{"formula": "an O vacancy with added H near the interface of amorphous Al2O3 on amorphous SiO2", "case": "2.1 Å into the amorphous Al2O3 from interface 1", "xc": "HSE", "remark": "one site in one model; the defect moves or rebonds away from this site; includes a wider rearrangement of the stack; not checked against measurements", "binding energy (positive if bound) relative to interstitial H 2.1 Å into the amorphous Al2O3 (Fermi level at the CBM of amorphous Al2O3) [eV]": 0.81}